{"compound": "amorphous oxide of Ga and Zn in the atomic ratio 1:1", "system": "Ga atom (bonded to 4 O; 2.92 Å from the defect) at an O vacancy with one H 2.4 Å away (charge -1; as H on metal; the missing O was bonded to 1 Ga and 2 Zn; the metals nearest to the vacant site are Ga at 1.4 Å, Zn at 1.6 Å, Zn at 1.7 Å, Ga at 3.3 Å and Ga at 3.4 Å)", "method": "HSE06 on r2SCAN geometries", "remark": "such values missed their lab check; a learned potential made the glass; metals trap two of the electrons", "quadrupole coupling C_Q of ⁷¹Ga [MHz]": -15.8}
{"compound": "alpha-Al2O3", "space_group": "R-3c, #167", "system": "Mg incorporated on the Al sublattice complexed with an interstitial H atom, N↑ − N↓ equivalent to 1 μB at q = -1 and 0 μB at q = -2, higher-lying local minimum at q = -1", "method": "r²SCAN", "remark": "one charge is never the lowest (negative U); the pair isn't bound at some charges; such barriers missed their lab check, and real ones can be far lower", "classical capture barrier from the configuration-coordinate curves (electron capture at charge -1) [eV]": 0.01, "Marcus capture barrier (electron capture at charge -1) [eV]": 0.00, "Marcus capture barrier (hole capture at charge -2) [eV]": 0.47}
{"compound": "C-type La2O3", "system": "B incorporated on the O sublattice, dopant-favourable growth limit, (Δμ_B, Δμ_O) = (-0.77, -6.12) eV with respect to the elements", "method": "r2SCAN with HSE06 band edges", "remark": "not checked against measurements", "formation energy with Fermi level at valence band top (charge -2) [eV]": 11.63, "formation energy with Fermi level at valence band top (charge -3) [eV]": 16.38, "formation energy with Fermi level in mid gap [eV]": -1.65}
{"compound": "amorphous oxide of In and Ga in the atomic ratio 1:1", "system": "O atom (bonded to 2 In and 1 Ga; 2.98 Å from the defect) at an O vacancy holding one H (charge +1; as H on metal; the missing O was bonded to 1 In and 2 Ga; nearest metals Ga at 1.9 Å, Ga at 1.9 Å, In at 2.4 Å, In at 3.4 Å and Ga at 3.5 Å)", "method": "r²SCAN", "remark": "not checked against measurements; a learned potential made the glass; without the cell's charged background, about 0.2 eV higher per unit of positive charge; with the core hole its sign may differ", "initial-state O 1s binding-energy shift (relative to its element's mean in the defect-free film) [eV]": 0.36, "initial-state O 1s binding-energy shift (relative to the same atom without the defect) [eV]": 0.27}
{"compound": "bare Cu(111) surface", "system": "surface Cu atom (bonded to 9 Cu, and to C and Co of the adsorbate; 0.1 Å above the adsorbate-free surface's top heavy atom; one of 2 alike) beside intact adsorbed Co(CO)3(NO), θ = 1.14 nm⁻²", "method": "PBEsol ΔSCF on r2SCAN+rVV10 geometries", "remark": "its lab check passed, but had no case like this", "core-level Cu 2p3/2 binding energy (from the Fermi level, calibrated to one measured line) [eV]": 932.68, "core-level Cu 2p3/2 binding-energy shift (relative to the substrate's own line) [eV]": -0.14}
{"compound": "surface reaction OCHCH2CO* + O* ⟶ OCCH2CO* + OH* on the Ir(100) slab", "method": "r2SCAN+rVV10//rev-vdW-DF2", "remark": "the same calculation in rev-vdW-DF2 missed its lab check", "activation barrier from the separately adsorbed reactants [eV]": 0.59}
{"compound": "previously adsorbate-free (001) face of monoclinic-phase WO3 in which 3.7 oxygen atoms per nm² have been exchanged for sulfur", "system": "lateral cell area of 1.08 nm²", "method": "r2SCAN+rVV10", "mean Bader charge (added S bonded to 1 W) [e]": -0.51, "mean S-W bond length (added S bonded to 1 W) [Å]": 2.121}
{"compound": "O vacancy with added N near the amorphous HfO2/amorphous In3GaZn2O8 interface", "system": "distance from interface 1 into the amorphous In3GaZn2O8: 2.9 Å", "method": "HSE", "remark": "one site in one model; shallow levels aren't counted; the passivant doesn't stay bonded at the defect; includes a wider rearrangement of the stack; a more oxidized form may be more stable; its depth differs with its charge", "stable charge with the Fermi level at the VBM of amorphous In3GaZn2O8 [e]": 5}
{"compound": "the reaction HCOOH* → HCOO* + H* on Mo(110) precovered with 5.3 I per nm²", "system": "1.12 nm² cell", "method": "harmonic transition-state theory on optB88-vdW//rev-vdW-DF2", "remark": "the same calculation in rev-vdW-DF2 missed its lab check on clean surfaces' barriers; the layer rearranges into a higher form than its reference, and a lower one may exist; any barrier to entering the layer is left out", "log10 of the reaction probability per collision from the gas (300 °C, if the layer doesn't block it)": 0.0}
{"compound": "Rh_Zr defect 4.3 Å beneath the Si-terminated (021) surface of ZrSi2", "system": "b > a > c", "method": "r2SCAN+rVV10 on rescaled rev-vdW-DF2 geometries", "remark": "the same calculation in rev-vdW-DF2 missed its lab check on pure metals", "substitution energy (Rh taken from solid Rh, Zr returned to solid Zr) [eV]": 2.81, "segregation energy (from the like site 4.6 Å deep, negative if this site is favored) [eV]": 0.17}
{"compound": "rutile TiO2", "system": "Fe incorporated on the Ti sublattice, μ_tot(q = -1) = 5 μB, μ_tot(q = -2) = 4 μB", "method": "HISS", "remark": "depends on the cell's size; such values missed their lab check", "vertical emission energy if radiative (electron capture at charge -1) [eV]": 0.28, "vertical photoionization energy (electron release from charge -2) [eV]": 2.21}
{"compound": "monoclinic Ga2O3", "system": "Mg incorporated on the Ga sublattice complexed with a native Ga interstitial, charge +1, spin 1/2, on the Ga site with 6 O at a mean 2.00 Å, about C1 symmetry, nucleus: O with 4 Ga at 1.90 to 2.11 Å, 1.91 Å from the atom with the most spin", "method": "PBEsol on HSE06 geometries", "remark": "this charge is never the stable one", "isotropic ¹⁷O hyperfine coupling a [MHz]": -76.8, "axial ¹⁷O hyperfine coupling b (A∥ = a + 2b) [MHz]": -7.93, "quadrupole coupling eQVzz/h of ¹⁷O [MHz]": 2.00, "net spin on the atom (in its Voronoi cell) [electrons]": 0.059}